{"compound": "clean ruthenium (0001) surface", "system": "ordered monolayer of the thiol C11H24OS (R-SH → RS* + ½ H2, R = 11-hydroxyundecyl), 5.29 molecules/nm², 1 per cell", "method": "r2SCAN+rVV10 on rev-vdW-DF2 geometries", "remark": "this kind of calculation missed its lab check; such changes were mostly too negative", "change in work function on coating [eV]": -1.63}
{"compound": "bare (-111) surface of the monoclinic polymorph of HfO₂", "system": "ordered monolayer of the sulfonic acid C10H5F17O3S (R-SO3H → RSO3* + H*, R = 1H,1H,2H,2H-perfluorodecyl, H* on a surface anion), 2.29 molecules/nm², 1 per cell", "method": "rev-vdW-DF2", "remark": "this kind of calculation missed its lab check; such changes were mostly too negative", "change in work function on coating (the step in the vacuum level, with no band bending) [eV]": -0.36}
{"compound": "bare wurtzite ZnO(10-10)", "system": "ordered monolayer of the phosphonic acid C12H27O3P (R-PO(OH)2 → RPO3H* + H*, R = dodecyl, H* on a surface anion), 2.39 molecules/nm², 2 per cell", "method": "BEEF-vdW on rev-vdW-DF2 geometries", "remark": "this kind of calculation missed its lab check; such changes were mostly too negative", "change in work function on coating (the step in the vacuum level, with no band bending) [eV]": -0.37}
{"compound": "unfunctionalized Cu₂O(111)", "system": "ordered monolayer of the phosphonic acid C11H25O3P (R-PO(OH)2 → RPO3H* + H*, R = undecyl, H* on a surface anion), 4.84 molecules/nm², 3 per cell", "method": "optB88-vdW on rev-vdW-DF2 geometries", "remark": "this kind of calculation missed its lab check; such changes were mostly too negative; a non-stoichiometric surface may be more stable; not every molecule is bonded to the surface; protons moved, so the layer isn't quite the equation's product; includes a rearrangement of the surface", "change in work function on coating (the step in the vacuum level, with no band bending) [eV]": -1.05}
{"compound": "adsorbate-free α-Al₂O₃(0001)", "system": "ordered monolayer of the phosphonic acid C10H6F17O3P (R-PO(OH)2 → RPO3H* + H*, R = 1H,1H,2H,2H-perfluorodecyl, H* on a surface anion), 3.41 molecules/nm², 2 per cell", "method": "BEEF-vdW on rev-vdW-DF2 geometries", "remark": "this kind of calculation missed its lab check; such changes were mostly too negative; protons moved, so the layer isn't quite the equation's product; includes a rearrangement of the surface", "change in work function on coating (the step in the vacuum level, with no band bending) [eV]": 1.61}
{"compound": "bare W(110)", "system": "ordered monolayer of the phosphonic acid C8H19O3P (R-PO(OH)2 → RPO3* + H2, R = octyl), 4.72 molecules per nm², 1 per cell", "method": "r2SCAN+rVV10 on rev-vdW-DF2 geometries", "remark": "this kind of calculation missed its lab check; such changes were mostly too negative", "change in work function on coating [eV]": -1.76}
{"compound": "hydrogen-terminated silicon (111) surface with a single hydrogen atom on every outermost silicon atom", "system": "ordered monolayer of the alkene C14H25F3 (Si-H* + R-CH=CH2 → Si-CH2CH2R*, R = 12,12,12-trifluorododecyl), 3.91 molecules/nm², 2 per cell", "method": "r2SCAN+rVV10 on rev-vdW-DF2 geometries", "remark": "this kind of calculation missed its lab check; such changes were mostly too negative", "change in work function on coating (the step in the vacuum level, with no band bending) [eV]": 0.38}
{"compound": "clean rhodium (111) surface", "system": "ordered monolayer of the thiol C8H18S (R-SH → RS* + ½ H2, R = octyl), 4.6 molecules/nm², 2 per cell", "method": "optB88-vdW on rev-vdW-DF2 geometries", "remark": "this kind of calculation missed its lab check; such changes were mostly too negative; noisy by about 0.05 eV", "change in work function on coating [eV]": -1.69}
{"compound": "bare Ag(111)", "system": "ordered monolayer of the thiol C12H26S (R-SH → RS* + ½ H2, R = dodecyl), 4.63 molecules per nm², 1 per cell", "method": "rev-vdW-DF2", "remark": "this kind of calculation missed its lab check; without the metal adatoms that real thiolates bind; such changes were mostly too negative", "change in work function on coating [eV]": -0.58}
{"compound": "clean copper (111) surface", "system": "ordered monolayer of the sulfonic acid C4H10O3S (R-SO3H → RSO3* + ½ H2, R = butyl), 3.64 molecules/nm², 1 per cell", "method": "rev-vdW-DF2", "remark": "this kind of calculation missed its lab check; such changes were mostly too negative", "change in work function on coating [eV]": -0.01}
{"compound": "bare Co(0001)", "system": "ordered monolayer of the phosphonic acid C6H7O3P (R-PO(OH)2 → RPO3* + H2, R = phenyl), 3.17 molecules per nm², 1 per cell", "method": "optB88-vdW on rev-vdW-DF2 geometries", "remark": "this kind of calculation missed its lab check; such changes were mostly too negative; noisy by about 0.05 eV", "change in work function on coating [eV]": -1.60}
{"compound": "SiO₂(101) (α-cristobalite, 4.9 single Si-OH/nm²)", "system": "ordered monolayer of the silanetriol C7H10O3Si (O-H* + R-Si(OH)3 → O-Si(OH)2R* + H2O, R = benzyl), 2.45 molecules/nm², 1 per cell", "method": "r2SCAN+rVV10 on rev-vdW-DF2 geometries", "remark": "this kind of calculation missed its lab check; such changes were mostly too negative; the silanes aren't cross-linked", "change in work function on coating (the step in the vacuum level, with no band bending) [eV]": -1.13}
{"compound": "bare (-111) surface of the monoclinic polymorph of ZrO₂", "system": "ordered monolayer of the thiol C10H5F17S (R-SH → RS* + H*, R = 1H,1H,2H,2H-perfluorodecyl, H* on a surface anion), 2.25 molecules/nm², 1 per cell", "method": "optB88-vdW on rev-vdW-DF2 geometries", "remark": "this kind of calculation missed its lab check; such changes were mostly too negative", "change in work function on coating (the step in the vacuum level, with no band bending) [eV]": 0.58}
{"compound": "bare (001) surface of the monoclinic polymorph of WO₃", "system": "ordered monolayer of the amine C18H39N (R-NH2 → RNH2*, R = octadecyl), 3.69 molecules/nm², 2 per cell", "method": "BEEF-vdW on rev-vdW-DF2 geometries", "remark": "this kind of calculation missed its lab check; such changes were mostly too negative", "change in work function on coating (the step in the vacuum level, with no band bending) [eV]": -1.96}
{"compound": "bare TiN(100)", "system": "ordered monolayer of the carboxylic acid C13H26O2 (R-COOH → RCOO* + ½ H2, R = dodecyl), 3.74 molecules per nm², 1 per cell", "method": "BEEF-vdW on rev-vdW-DF2 geometries", "remark": "this kind of calculation missed its lab check; such changes were mostly too negative", "change in work function on coating [eV]": 0.29}
{"compound": "clean molybdenum (110) surface", "system": "ordered monolayer of the thiol C11H24OS (R-SH → RS* + ½ H2, R = 11-hydroxyundecyl), 4.09 molecules/nm², 2 per cell", "method": "optB88-vdW on rev-vdW-DF2 geometries", "remark": "this kind of calculation missed its lab check; such changes were mostly too negative; noisy by about 0.05 eV", "change in work function on coating [eV]": -3.05}
{"compound": "bare (101)-oriented anatase TiO₂ substrate", "system": "ordered monolayer of the amine C10H6F17N (R-NH2 → RNH2*, R = 1H,1H,2H,2H-perfluorodecyl), 2.58 molecules/nm², 1 per cell", "method": "r2SCAN+rVV10 on rev-vdW-DF2 geometries", "remark": "this kind of calculation missed its lab check; such changes were mostly too negative", "change in work function on coating (the step in the vacuum level, with no band bending) [eV]": -1.26}
{"compound": "clean gold (111) surface", "system": "ordered monolayer of the carboxylic acid C19H38O2 (R-COOH → RCOO* + ½ H2, R = octadecyl), 3.92 molecules/nm², 2 per cell", "method": "optB88-vdW on rev-vdW-DF2 geometries", "remark": "this kind of calculation missed its lab check; such changes were mostly too negative; noisy by about 0.05 eV; without the herringbone reconstruction", "change in work function on coating [eV]": -0.70}
{"compound": "clean nickel (111) surface", "system": "ordered monolayer of the thiol C2H6S (R-SH → RS* + ½ H2, R = ethyl), 4.81 molecules/nm², 1 per cell", "method": "BEEF-vdW on rev-vdW-DF2 geometries", "remark": "this kind of calculation missed its lab check; such changes were mostly too negative", "change in work function on coating [eV]": -1.87}
{"compound": "4H-SiC(0001), with one OH on each top Si atom", "system": "ordered monolayer of the aminosilane C22H49NSi (O-H* + R-SiMe2(NMe2) → O-SiMe2R* + HNMe2, R = octadecyl), 2.44 molecules/nm², 1 per cell", "method": "BEEF-vdW on rev-vdW-DF2 geometries", "remark": "this kind of calculation missed its lab check; on the hexagonally stacked one of this polytype's two terraces; such changes were mostly too negative", "change in work function on coating (the step in the vacuum level, with no band bending) [eV]": -0.17}